First-principles data

Compound; Symmetry; Functional; Remark; Mixing enthalpy with respect to C2/m Sc3InAl2N6 and C2/m Sc3GaAl2N6 [meV/atom]
Sc6InGaAl4N12; P-1; PBE; doubtful: it includes the strain energy of another functional's geometry; 3.549